Simulation summary

Ba4PbSn5O15 [P4/mmm] was studied in MACE-MPA-0 (machine-learned potential), where its volume equals 14.5 Å³/atom.
Within DFT (PBEsol), SnSi7 [R3] (-3% biaxial strain in the (11-20) plane) is found to have a volume of 18.4 Å³/atom.
Within PET-OMat-S (machine-learned potential), MoZrN₂ [P3̄m1, #164] is found to have a formation energy of -0.87 eV/atom.
A two-dimensional crystal of molybdenum disulfide (MoS₂) (uniaxial strain ε_xx = +0.75%, x ∥ shortest lattice vector) was studied in non-SCC DFTB+LJ (tight binding), where its lowest optical phonon at the zone centre (negative if imaginary) equals 479.3 cm⁻¹.